According to r2SCAN, the point defect Va_N^× in lithium zirconium nitride (Li17Zr9N17) [R3m] (N-rich conditions) has an E_form of 4.26 eV.
At the r2SCAN level, the point defect Va_Se^× in Ca2YbCd2As2Se2 [R-3m] (Se-rich conditions) shows an E_form of 5.20 eV.
At the r2SCAN+rVV10 level, the point defect Va_Sb^× in GeSbTe3 [R3m] (Sb-rich conditions) shows an E_form of 1.42 eV.
At the r2SCAN level, a neutral O vacancy in NaWO3 [Im-3] (O-rich) shows an E_form of 6.33 eV.
At the r2SCAN level, a neutral O vacancy in MgSc4Al6O16 [P2/c] (O-rich) shows an E_form of 6.70 eV.
At the r2SCAN+rVV10 level, a neutral Se vacancy in LiSr3AlSb2Se2 [P2/m] (Se-rich) shows an E_form of 5.21 eV.
According to r2SCAN, the point defect Va_Ir^× in Ir2Ga intermetallic [P2/m] (Ir-rich conditions) has an E_form of 1.10 eV.
According to r2SCAN+rVV10, the point defect Va_B^× in NiB36N36 [P3m1] (B-rich conditions) has an E_form of 4.38 eV.